Within LDA, Zn₂Ba₂OSe₂F₂ (I4/mmm, tetragonal) is found to have a Voigt–Reuss–Hill shear modulus of 36.50 GPa, a VRH-averaged elastic modulus E of 95.26 GPa, an elastic modulus C11 of 136.8 GPa, an elastic modulus C12 of 87.13 GPa and an elastic modulus C13 of 57.23 GPa.
Within PBEsol, Cu2GaAlO4 (P-3m1) is found to have a Voigt–Reuss–Hill shear modulus of 70.69 GPa, a VRH-averaged elastic modulus E of 186.8 GPa, an elastic modulus C11 of 267.9 GPa, an elastic modulus C12 of 82.59 GPa and an elastic modulus C13 of 102.4 GPa.